Simulation summary

optB88-vdW//rev-vdW-DF2 run on the reaction SiH2N(CH3)2* → SiHN(CH3)2* + H* on Mo(110) (remark: the same calculation in rev-vdW-DF2 missed its lab check) finished: activation barrier from the adsorbed reactant = 0.21 eV
optB88-vdW//rev-vdW-DF2 run on the reaction Pt(acac)2* → Pt(acac)* + acac* on Pt(111), acac: acetylacetonate (remark: the same calculation in rev-vdW-DF2 missed its lab check; DFT didn't follow the whole path; the saddle is mainly another motion than the bond's breaking) finished: activation barrier from the adsorbed reactant = 1.06 eV, energy of the transition state relative to the gas-phase reactant = -1.56 eV
r²SCAN+rVV10//rev-vdW-DF2 run on elementary step RhCl(PF₃)₂* + * → Rh(PF₃)₂* + Cl* on Rh(111) (remark: the same calculation in rev-vdW-DF2 missed its lab check; it probably has a faster way to split; the slab's lower magnetic state isn't used) finished: activation barrier from the adsorbed reactant = 0.20 eV, energy of the transition state relative to the gas-phase reactant = -3.66 eV
r²SCAN+rVV10//rev-vdW-DF2 run on iodine transfer from adsorbed SiI₃OCH(CH₂N(CH₃)₂)(CH₃) to the Si-terminated (111) face of NiSi₂ (forming SiI₂OCH(CH₂N(CH₃)₂)(CH₃)* + I*) (remark: the same calculation in rev-vdW-DF2 missed its lab check) finished: activation barrier from the adsorbed reactant = 0.40 eV, energy of the transition state relative to the gas-phase reactant = -1.07 eV
RPBE//rev-vdW-DF2 run on the reaction SiCl2N(CH3)2* → SiClN(CH3)2* + Cl* on Si-terminated TaSi2(10-12) (remark: the barrier may be far too high, as the path may not begin at the reactant's lowest pose) finished: activation barrier from the adsorbed reactant = 0.80 eV
rev-vdW-DF2 run on elementary step CHCHCHCHCH* → CHCHCH* + C₂H₂* on RhAl(110) with mixed Al/Rh termination (remark: this method missed its lab check) finished: activation barrier from the adsorbed reactant = 0.97 eV
rev-vdW-DF2 run on elementary step SiF(CH₃)₂* + * → Si(CH₃)₂* + F* on W(110) (remark: this method missed its lab check) finished: activation barrier from the adsorbed reactant = 0.43 eV
r²SCAN+rVV10//rev-vdW-DF2 run on splitting of chemisorbed Al(CH₃)I₂ into adsorbed Al(CH₃)I and an iodine adatom on Al-terminated Al₃Ti(110) (remark: the same calculation in rev-vdW-DF2 missed its lab check) finished: activation barrier from the adsorbed reactant = 0.03 eV, energy of the transition state relative to the gas-phase reactant = -2.06 eV
optB88-vdW//rev-vdW-DF2 run on the reaction SiCl2* → SiCl* + Cl* on Si/Ti-terminated C54-TiSi2(131) (axes a < b < c) (remark: the same calculation in rev-vdW-DF2 missed its lab check) finished: activation barrier from the adsorbed reactant = 0.01 eV, energy of the transition state relative to the gas-phase reactant = -3.33 eV
rev-vdW-DF2 run on elementary step CNH* + * → CN* + H* on Ru(0001) (remark: this method missed its lab check) finished: activation barrier from the adsorbed reactant = 0.88 eV
optB88-vdW//rev-vdW-DF2 run on ligand dissociation step Ir(acac)(CO)₂(ad) → acac(ad) + Ir(CO)₂(ad) on the (211) facet of Ir, acac: acetylacetonate (remark: the same calculation in rev-vdW-DF2 missed its lab check; the barrier may be too low, as DFT didn't follow the whole path) finished: activation barrier from the adsorbed reactant = 0.04 eV, energy of the transition state relative to the gas-phase reactant = -4.21 eV
RPBE//rev-vdW-DF2 run on the reaction Al(C2H5)3* → Al(C2H5)2* + C2H5* on Al-terminated θ-CuAl2(001) precovered with 2.2 acac per nm², 1.83 nm² cell, acac: acetylacetonate (remark: the surface itself rearranges; the layer rearranges into a higher form than its reference, and a lower one may exist; the layer has a lower arrangement that the search missed; only an estimate, as no saddle converged; the reactant is unbound in this method, so this means little) finished: activation barrier from the adsorbed reactant = 1.01 eV